First-principles data

GeSe3Ti (Pnma, orthorhombic) by r2SCAN+rVV10 => minimum Ge–Se interatomic distance 2.52 Å, minimum Ti–Se interatomic distance 2.53 Å
double perovskite CrO6SbSr2 (I4/m, tetragonal) by r2SCAN+U => minimum Sb–O interatomic distance 1.97 Å, minimum Cr–O interatomic distance 1.99 Å, minimum Sr–O interatomic distance 2.60 Å
LiNbRuSn (F-43m, cubic) by r²SCAN => minimum Li–Nb interatomic distance 2.73 Å, minimum Li–Sn interatomic distance 2.73 Å, minimum Nb–Ru interatomic distance 2.73 Å
Mn4O8Zn (R-3m, rhombohedral) by r2SCAN+U => minimum Mn–O interatomic distance 1.91 Å, minimum Zn–O interatomic distance 2.11 Å
Mo3S4Se4W (P-6m2, hexagonal) by r2SCAN+rVV10 => minimum Mo–S interatomic distance 2.42 Å, minimum Mo–Se interatomic distance 2.51 Å, minimum W–Se interatomic distance 2.52 Å
La2NiZn5 (Cmcm) by r²SCAN => minimum Ni–Zn interatomic distance 2.47 Å, d_NN(Zn–Zn) 2.49 Å, minimum La–Ni interatomic distance 3.04 Å, minimum La–Zn interatomic distance 3.09 Å
Er3Na3S8Zr (R-3m, rhombohedral) by r²SCAN => minimum Zr–S interatomic distance 2.60 Å, minimum Er–S interatomic distance 2.70 Å, minimum Na–S interatomic distance 2.89 Å
AsGa3La2Pt4 (P-4m2, tetragonal) by r²SCAN => minimum Pt–Ga interatomic distance 2.50 Å, minimum Pt–As interatomic distance 2.54 Å, minimum La–Ga interatomic distance 3.31 Å
Ba6Cl3P2Sb (C2/m, monoclinic) by r2SCAN+rVV10 => minimum Ba–P interatomic distance 3.18 Å, minimum Ba–Cl interatomic distance 3.27 Å, minimum Ba–Sb interatomic distance 3.34 Å
RaEuBr4 (C2/c) by r2SCAN+rVV10 => minimum Eu–Br interatomic distance 3.10 Å, minimum Ra–Br interatomic distance 3.37 Å
K2Re3Se6 (C2/c) by r²SCAN => d_NN(Se–Se) 2.43 Å, minimum Re–Se interatomic distance 2.51 Å, minimum K–Se interatomic distance 3.19 Å
Cl6Cs2HgTc (R-3m, rhombohedral) by r2SCAN+rVV10 => minimum Tc–Cl interatomic distance 2.37 Å, minimum Hg–Cl interatomic distance 3.39 Å, minimum Cs–Cl interatomic distance 3.56 Å